Task: estimate the DD-RSH-CAM result for Li substituting for Si (LiSi) in alpha-Si3N4 (P31c, no. 159) (on the 6c site with 4 N neighbours at a mean 1.74 Å) (remark: this charge state isn't settled).
Answer: dNN(Li–N) at q = -3 1.89 Å and displacement of Li from the lattice site in charge state -3 0.05 Å